Computed values

crystal  space group  system  theory  remark  calculated band gap [eV]  experimental value
YSc3C2Se2  P3m1  -  PBEsol  -  0.00  -
brownmillerite-type Sr2In2O5  -  +1.6% strain applied along the [100] axis  DSH  -  3.54  -
Mg2Sc2Ni  I4/mmm  under biaxial strain of +2% in the (001) plane  PBEsol+DMFT  -  0.00  -
ZrTiS4  P2/m  -  r²SCAN+D3(BJ)  -  0.50  -
D022 VNi3  I4/mmm  +1.5% biaxial strain in the (001) plane, other dimensions held  PBEsol  -  0.00  -
Mn2FePb  F-43m  -  r²SCAN+rVV10  not the ground state  0.00  -
BeO  P4_2/mnm  under biaxial strain of -2% in the (110) plane  HSE06  -  9.28  unstrained BeO (wurtzite, P63mc): band gap = 10.5 eV (approximate value)
NbCoSi  P4/nmm  -  HSE06  -  0.00  -
LiBaSb  P63/mmc  -  evGW0@r²SCAN  -  1.52  -
ZrWS2Te2  P3m1  under an applied pressure of 4 GPa  MS-PBEl  -  0.00  -
Fr2AgAsCl6  Fm-3m  -  WC  -  1.17  -
GaAl3BP5  R3m  under biaxial strain of +2% in the (0001) plane, other dimensions fixed  HSE06  -  1.53  -
Ga5N3As2  R3m  -  r²SCAN+D3(BJ)-ATM  -  0.00  -
Hf3AgGa2  P4/mmm  -  rev-vdW-DF2  -  0.00  -
CdHg5S4Te2  P3m1  -  HISS  -  0.00  -
TaMo5  Cmmm  under biaxial strain of +2% in the (001) plane  PBEsol  -  0.00  -
Sc2NbGaC  P4/mmm  -  HSE06  -  0.00  -
TaRu2  Cmmm  -  PBEsol  -  0.00  -
TbMn2B2  I4/mmm  -  HSE06  not the ground state  0.00  -
HfIn2  P4/mmm  -  r²SCAN  -  0.00  -
Au2BrI  P-421m  +0.5% uniaxial strain along [110]  DD-r²SCANH+SOC  -  2.71  -
ZrIr2Zn  P4/mmm  +1.5% biaxial strain in the (110) plane  r²SCAN  -  0.00  -
Mg2ZnAs2  P3m1  -  HSE06  -  1.13  -
B2NP  P-4m2  -  TPSSh  -  1.12  -